DFT results

We ran PBEsol on Pd3Nb2Se8 (space group #55) (-3.6% uniaxial strain along [100]) and found that its mean atomic volume is 21.5 Å³/atom.
When zinc blende Si0.5Ge0.5 is calculated with PBE, the mean atomic volume is 22.0 Å³/atom.
When Ge4SSeTe2 (space group #6) (-0.8% biaxial strain in the (001) plane) is calculated with rev-vdW-DF2, the mean atomic volume is 24.9 Å³/atom.
We ran rev-vdW-DF2 on GeTiO3 (space group #148) (-2% biaxial strain in the (0001) plane) and found that its mean atomic volume is 13.8 Å³/atom.
When MgHgTe2 (space group R3m) is calculated with r2SCAN, the mean atomic volume is 34.6 Å³/atom.
When V3Co2NiSi3 (space group P3m1) (+0.8% uniaxial strain along [1-100]) is calculated with PBE, the mean atomic volume is 13.6 Å³/atom.
When FeB-type titanium monosilicide (space group #62) (+1.6% uniaxial strain along [010]) is calculated with r2SCAN, the mean atomic volume is 14.9 Å³/atom.
When NbCoAl10 (space group R-3) is calculated with PBE, the mean atomic volume is 15.5 Å³/atom.